r2SCAN meta-GGA run on AlF₁₄In₂Sc₃ (Imm2, orthorhombic) finished: formation energy per atom = -3.6 eV per atom
MACE-MPA-0 (machine-learned potential) run on BiPb2NbO6 (Amm2) finished: formation energy per atom = -1.8 eV per atom
rev-vdW-DF2 run on Sb4SSe3Te2 (R3m) finished: formation energy per atom = -0.2 eV per atom
r2SCAN meta-GGA run on AgPt₂ (Cmmm, orthorhombic) finished: formation energy per atom = 0.0 eV per atom
r2SCAN+rVV10 run on C₃Ge₄Si (P6̄m2, hexagonal) finished: formation energy per atom = 1.2 eV per atom
SevenNet-0 (machine-learned potential) run on CrGa2Sb2 (Ibam) finished: formation energy per atom = 0.0 eV per atom
DFT-LDA run on Au₆ScZn (P4/mmm, tetragonal) finished: formation energy per atom = -0.3 eV per atom
MS-PBEl run on BaInZn (P6₃/mmc, hexagonal) (remark: doubtful: it includes the strain energy of another functional's geometry) finished: formation energy per atom = -0.3 eV per atom
vdW-DF-C09 run on CMo₂NNb₂ (P3m1, trigonal) (remark: doubtful: it includes the strain energy of another functional's geometry) finished: formation energy per atom = -0.6 eV per atom
SOGGA11 run on CGaHf₂ (R3m, rhombohedral) finished: formation energy per atom = -0.9 eV per atom
PET-MAD-S 1.6 (machine-learned potential) run on CdHg3BeSe5 (Imm2) finished: formation energy per atom = -0.4 eV per atom
mBEEF run on NiPd (Cmcm, orthorhombic), ferromagnetic order (remark: doubtful: it includes the strain energy of another functional's geometry) finished: formation energy per atom = 0.1 eV per atom
DFT-LDA run on SnGeSi4 (P3m1) finished: formation energy per atom = 0.1 eV per atom
RPA@r2SCAN run on Al₂Ta₂TiW₃ (Pm, monoclinic) finished: formation energy per atom = -0.1 eV per atom
DFT (PBEsol) run on PbTe₂Zn (P4/mmm, tetragonal) finished: formation energy per atom = 0.0 eV per atom
rSCAN run on bismuth nickel oxide (R3m, rhombohedral) (remark: doubtful: it includes the strain energy of another functional's geometry) finished: formation energy per atom = -1.2 eV per atom
SCAN run on AlAs₄Ga₂In (I4̄, tetragonal) finished: formation energy per atom = -0.4 eV per atom
MACE-MPA-0 (machine-learned potential) run on Ag₆NbS₈Ta (P4̄m2, tetragonal) finished: formation energy per atom = -0.5 eV per atom
DFT (PBEsol) run on AlGaSSe₂ (Pmm2, orthorhombic) finished: formation energy per atom = -0.7 eV per atom
DFT (PBEsol) run on CoCs₂F₆Li (P3̄m1, trigonal) finished: formation energy per atom = -2.5 eV per atom
PET-OMat-S (machine-learned potential) run on AgMgPd₂ (Fm3̄m, cubic) finished: formation energy per atom = -0.5 eV per atom
DFT (PBEsol) run on Ag₃La₂Ni (Pmm2, orthorhombic) finished: formation energy per atom = -0.2 eV per atom
DFT (PBEsol) run on Al₅As₃B₃P₅ (R3m, rhombohedral) finished: formation energy per atom = -0.2 eV per atom
HSE06 hybrid DFT run on NSc₄Ti₂ (I4/mmm, tetragonal) (remark: doubtful: it includes the strain energy of another functional's geometry) finished: formation energy per atom = -0.3 eV per atom
r2SCAN meta-GGA run on As₂CsO₈Ta (C2/m, monoclinic) finished: formation energy per atom = -2.0 eV per atom
WC run on BaAg2MnTe4 (I222) (remark: doubtful: it includes the strain energy of another functional's geometry) finished: formation energy per atom = -0.4 eV per atom
PET-OMat-S (machine-learned potential) run on Ba5Cd (C2/m) finished: formation energy per atom = -0.1 eV per atom
r2SCAN meta-GGA run on CoFeO₄ (Imm2, orthorhombic) (remark: doubtful) finished: formation energy per atom = -1.3 eV per atom
PBEsol+D3 run on F₅KZn₂ (Immm, orthorhombic) (remark: doubtful: it includes the strain energy of another functional's geometry) finished: formation energy per atom = -2.6 eV per atom
revTPSS run on Cu₃O₁₂Sn₄Sr (Im3̄, cubic) (remark: doubtful: it includes the strain energy of another functional's geometry) finished: formation energy per atom = -1.5 eV per atom
PET-MAD-S 1.6 (machine-learned potential) run on BeSeTeZn (R3m, rhombohedral) finished: formation energy per atom = -0.7 eV per atom
DFT (PBEsol) run on CuHg2TlSe4 (Cm) finished: formation energy per atom = -0.2 eV per atom